Task: estimate the r²SCAN+rVV10 result for the (111) surface plane of CsTlF<sub>2</sub> (cesium thallium fluoride) [Pmmn].
Answer: surface energy γ 0.28 J/m2

Task: estimate the r²SCAN+rVV10 result for the (112) surface plane of Li<sub>2</sub>BaI<sub>4</sub> (lithium barium iodide) [Cccm].
Answer: surface energy γ 0.23 J/m2

Q: What does DFT-PBE give for the (001) surface plane of BaOs<sub>2</sub>P<sub>2</sub> (barium osmium phosphide) [I4/mmm]?
A: The surface energy γ is 0.62 J/m2.

Q: What does DFT-PBE give for the (11-20) surface plane of BaNiAs (barium nickel arsenide) [P6<sub>3</sub>/mmc] (non-spin-polarized)?
A: The surface energy γ is 0.73 J/m2.

Task: estimate the DFT-r2SCAN result for the (201) surface plane of CuZnS<sub>2</sub> (copper zinc sulfide) [P-4m2].
Answer: surface energy γ 0.58 J/m2

Q: What does r²SCAN+rVV10 give for the (112) surface plane of LaCu<sub>2</sub>Ge<sub>2</sub> (lanthanum copper germanide) [I4/mmm]?
A: The surface energy γ is 1.44 J/m2.

Task: estimate the r²SCAN+rVV10 result for the (121) surface plane of Ra<sub>3</sub>SiO [Pnma].
Answer: surface energy γ 0.54 J/m2

Q: What does DFT-PBE give for the (111) surface of SrAc3 [Pm-3m]?
A: The surface energy γ is 0.57 J/m2.

Q: What does DFT-r2SCAN give for the (21-31) surface plane of Pr-Mg-Ga compound PrMgGa [P-62m]?
A: The surface energy γ is 1.12 J/m2.

Q: What does r²SCAN+rVV10 give for the (100) surface plane of β-lead(II) oxide [Pbcm]?
A: The surface energy γ is 0.19 J/m2.

Q: What does r²SCAN+rVV10 give for the (10-12) surface plane of RbYS<sub>2</sub> (rubidium yttrium sulfide) [P-3m1]?
A: The surface energy γ is 0.57 J/m2.

Task: estimate the DFT-PBE result for the (001) surface plane of La-Sn compound LaSn [Cmcm].
Answer: surface energy γ 0.77 J/m2

Q: What does r²SCAN+rVV10 give for the (001) surface plane of BaAgSb (barium silver antimonide) [P4/nmm]?
A: The surface energy γ is 0.40 J/m2.

Q: What does DFT-PBE give for the (103) surface plane of BaBe<sub>2</sub>Ge<sub>2</sub> (barium beryllium germanide) [I4/mmm]?
A: The surface energy γ is 0.50 J/m2.

Q: What does r²SCAN+rVV10 give for the (100) surface plane of Ba<sub>3</sub>SnO (barium tin oxide) [Imma] (another cut of the same face)?
A: The surface energy γ is 0.99 J/m2.

Task: estimate the r²SCAN+rVV10 result for the (221) surface plane of cuprous oxide [Pn-3m].
Answer: surface energy γ 1.05 J/m2